Al2C in P-3m1 by DFT (r2SCAN) -> lattice parameter along the a axis 3.075 Å, cell parameter along the c axis 4.486 Å, mass density 2.983 g cm⁻³, average nearest-neighbor distance 2.056 Å
MnGa2Al6 in P-62m by hybrid DFT (HSE06) -> cell volume per atom 15.6 A^3/atom